First-principles data

Within PBE, the (001) face of alpha-NaHg (5.3 Å thick) is found to have a vacuum work function of 2.75 eV.
The (001) face of ε-Ti2N (6.1 Å thick) was studied in PBE, where its vacuum work function equals 3.16 eV.
Within PBEsol, the (100) face of monoclinic ordered Mg0.6Zn0.4O (space group C2/m) (4.3 Å thick) is found to have a vacuum work function of 5.23 eV.
The (11-20) surface of TiMoN2 (space group P-6m2) (7.1 Å film) was studied in PBEsol, where its vacuum work function equals 4.08 eV.
Within PBE, the (100) face of monoclinic ordered NiGe0.5Si0.5 (space group P21) (4.6 Å thick) is found to have a vacuum work function of 4.43 eV.
A (001)-oriented film of C1 Hf1 (~12 Å thick, outermost Hf replaced by Nb) was studied in PBEsol, where its vacuum work function equals 3.77 eV.
Experimentally, In (tetragonal, I4/mmm) has a work function of 4.12 eV. Within r²SCAN, the (100) surface of In (space group I4/mmm) (11.5 Å film) is found to have a vacuum work function of 3.95 eV.
In the lab, NiSi (Pnma) shows a work function of 4.7 eV. The (100) surface of MnP-type NiSi (space group Pnma) (10.2 Å film) was studied in vdW-DF-cx, where its vacuum work function equals 4.96 eV.
Within LDA, the (010) face of orthorhombic N1 Ti1 Zr1 (space group Cmmm) (11.5 Å thick) is found to have a vacuum work function of 3.59 eV.
The (100) face of monoclinic Al1 In2 N5 Sc2 (space group C2/m) (13.7 Å thick) was studied in PBEsol, where its vacuum work function equals 5.09 eV.
Within PBE, a (110)-oriented film of Ag1 Li1 (~13 Å thick, outermost Li replaced by Zr) is found to have a vacuum work function of 3.42 eV.
Within LDA, a (11-20)-oriented film of C1 Hf1 W1 (~8 Å thick, outermost Hf replaced by V) (remark: doubtful) is found to have a vacuum work function of 4.15 eV.
Within PBEsol, the (110) face of B2 RuAl (space group Pm-3m) (8.4 Å thick) is found to have a vacuum work function of 4.75 eV.
Within r²SCAN, the (100) face of orthorhombic Nb1 Si4 W1 (space group Cmmm) (6.9 Å thick) is found to have a vacuum work function of 4.18 eV.
Within PBEsol, the (101) face of θ-Al2Cu (5.6 Å thick) is found to have a vacuum work function of 4.48 eV.
Within PBE, the (100) face of tetragonal N1 Ru1 Ta1 (space group P4/nmm) (7.6 Å thick) is found to have a vacuum work function of 4.30 eV.